With BEEF-vdW, we obtain for trigonal Nb3SnS7Se (space group P3m1, #156) a density of states within about 0.4 eV of the Fermi level of 0.591 states/eV per atom.

Calculations on Zr4CN3 (space group Pm) with r2SCAN+SOC yield a formation energy of -1.39 eV/atom.